Simulation summary

pyroxene ZnCaGe2O6, Al at the Zn position, under the most favorable growth conditions for the defect / r²SCAN with HSE06 band edges (remark: further charges may be stable) / formation energy with Fermi level at valence band top (charge +1): -2.80 eV
Ag2TiF6 in P42/mnm, O on F's site, site 8j at 0.32 0.32 0.37, in the growth that favours it most / r²SCAN with HSE06 band edges (remark: further charges may be stable) / formation energy with Fermi level at valence band top (charge 0): 0.97 eV / formation energy with Fermi level at valence band top (charge -1): 2.89 eV
4H-silicon carbide, Mo at the C position, 2b site at fractional coordinates 1/3, 2/3, 0.44, optimal growth conditions for forming this defect / r²SCAN with HSE06 band edges (remark: further charges may be stable) / formation energy with Fermi level at valence band top (charge +3): 5.00 eV / formation energy with Fermi level at valence band top (charge +2): 5.56 eV / formation energy with Fermi level at valence band top (charge +1): 6.87 eV / formation energy with Fermi level at valence band top (charge 0): 8.68 eV / formation energy with Fermi level at valence band top (charge -1): 11.71 eV / formation energy with Fermi level at valence band top (charge -2): 15.20 eV
lead sesquioxide in R-3, rhombohedral, F at the O position, at the chemical potentials of the host's decomposition phases / r²SCAN+rVV10 with HSE06 band edges (remark: further charges may be stable) / formation energy with Fermi level at valence band top (charge +1): -0.47 eV / formation energy with Fermi level at valence band top (charge -1): 2.77 eV
defect chalcopyrite Al2CdTe4, interstitial Te, under the most favorable growth conditions for the defect / r²SCAN+rVV10 with HSE06 band edges (remark: further charges may be stable) / formation energy with Fermi level at valence band top (charge -2): 6.44 eV
α-Ga4GeO8, interstitial Ga, under the most favorable growth conditions for the defect / r²SCAN with HSE06 band edges (remark: further charges may be stable) / formation energy with Fermi level at valence band top (charge +3): -5.93 eV / formation energy with Fermi level at valence band top (charge +2): -2.86 eV / formation energy with Fermi level at valence band top (charge +1): -0.11 eV
AuGeAs in C2, monoclinic, N at the As position, under the most favorable growth conditions for the defect / r²SCAN with HSE06 band edges / formation energy with Fermi level at valence band top (charge 0): 2.93 eV
strontium thioaluminate in Fddd, orthorhombic, interstitial Al, under the most favorable growth conditions for the defect / r²SCAN with HSE06 band edges / formation energy with Fermi level at valence band top (charge -3): 16.76 eV
SrTeSe2 in Pm, monoclinic, S at the Se position, 2c site (0.51, 0.25, 0.14), most favorable growth conditions for this defect / r²SCAN+rVV10 with HSE06 band edges / formation energy with Fermi level at valence band top (charge 0): 0.13 eV
MgSeO3 in Pnma, Sc on Mg's site, in the growth that favours it most / r²SCAN with HSE06 band edges / formation energy with Fermi level at valence band top (charge +1): -1.26 eV / formation energy with Fermi level at valence band top (charge 0): 2.69 eV / formation energy with Fermi level at valence band top (charge -1): 5.61 eV
calcium bismuth tantalate in Cmc2_1, orthorhombic, La at the Ca position, under the most favorable growth conditions for the defect / r²SCAN with HSE06 band edges (remark: further charges may be stable) / formation energy with Fermi level at valence band top (charge +1): -2.74 eV
TlLaGeSe4 in Pbca, Ge on La's site, in the growth that favours it most / r²SCAN+rVV10 with HSE06 band edges (remark: further charges may be stable) / formation energy with Fermi level at valence band top (charge +1): 1.01 eV / formation energy with Fermi level at valence band top (charge -1): 1.52 eV
wurtzite-stannite Cu2HgGeS4 in Pmn21, Mg on Cu's site, in the growth that favours it most / r²SCAN with HSE06 band edges (remark: further charges may be stable) / formation energy with Fermi level at valence band top (charge +1): -0.10 eV / formation energy with Fermi level at valence band top (charge 0): 1.07 eV
Ru3Ti2As2 in R3m, rhombohedral, Si at the As position, lattice site 3a (0 0 0.25), growth environment most favourable for its incorporation / r²SCAN with HSE06 band edges / formation energy with Fermi level at valence band top (charge 0): 0.62 eV / formation energy with Fermi level at valence band top (charge -1): 0.62 eV
CuHg2AlTe4 in Pmn21, Cu on Al's site, in the growth that favours it most / r²SCAN+rVV10 with HSE06 band edges / formation energy with Fermi level at valence band top (charge 0): 0.80 eV / formation energy with Fermi level at valence band top (charge -1): 0.90 eV / formation energy with Fermi level at valence band top (charge -2): 1.24 eV
copper magnesium tin selenide in I-4, tetragonal, N at the Se position, under the most favorable growth conditions for the defect / r²SCAN with HSE06 band edges / formation energy with Fermi level at valence band top (charge 0): 3.15 eV / formation energy with Fermi level at valence band top (charge -1): 3.20 eV